Calculated properties

Fe$_4$Al$_3$B$_2$ (space group P4/mmm, tetragonal) by HSEsol => mean density of states in a window of roughly ±0.4 eV centred on E$_F$ 0.172 states/eV per atom
Sc3Ge2 (space group R-3), neutral Sc vacancy (13-fold site), 30-atom cell by r²SCAN+rVV10 => mean density of states in a window of roughly ±0.4 eV centred on E$_F$ 0.544 states/eV per atom
Ta$_4$IrC$_2$ (space group P2$_1$/m, monoclinic) by HSE06 => mean density of states in a window of roughly ±0.4 eV centred on E$_F$ 0.382 states/eV per atom
Zr$_4$Zn$_2$In$_5$ (space group P2/m, monoclinic), neutral Zn interstitial, calculated in a cell of 33 atoms by LDA => mean density of states in a window of roughly ±0.4 eV centred on E$_F$ 0.415 states/eV per atom
YTaGe (space group I4/mmm), Hf substituting for Ta, 1 in 10 by HISS => mean density of states in a window of roughly ±0.4 eV centred on E$_F$ 0.639 states/eV per atom
Lu$_2$AlGaC$_2$ (space group Pm, monoclinic) by optB88-vdW => mean density of states in a window of roughly ±0.4 eV centred on E$_F$ 0.123 states/eV per atom
ZrRh$_5$Si (space group P4/mmm, tetragonal), Fe atom occupying a Rh lattice site (11-fold site), 1 of 20 replaced by r²SCAN+rVV10 => mean density of states in a window of roughly ±0.4 eV centred on E$_F$ 0.756 states/eV per atom, spin polarization near the Fermi level -0.53 %, net magnetic moment of the simulation cell (spin only) 3.421 μB, largest local magnetic moment (spin contribution) 3.192 μB
Ta$_8$RuAlC$_6$ (space group P$\bar{6}$m2, hexagonal), Sc atom occupying a Ta lattice site (site 2 of 4), x_Sc = 3.12% by PBEsol => mean density of states in a window of roughly ±0.4 eV centred on E$_F$ 0.323 states/eV per atom